DFT results

Task: estimate the r2SCAN result for Nb3CN2 in Cm.
Answer: λ_ep 0.344 and electron mean free path λ (300 K) 5.947 nm

Task: estimate the PBEsol result for CdHg2ZnS4 in Cm.
Answer: frequency of the lowest Γ-point optical mode (negative values denote imaginary frequencies) 23.94 cm⁻¹

Q: What does SCAN+rVV10 give for CaCoOS in Cmc21 (+4.5% shear strain between [010] and [100])?
A: The magnetic moment is 0.00 μB/atom.

Task: estimate the r2SCAN result for Ru3RhAl4 in Pmmm.
Answer: volume 13.2 A^3/atom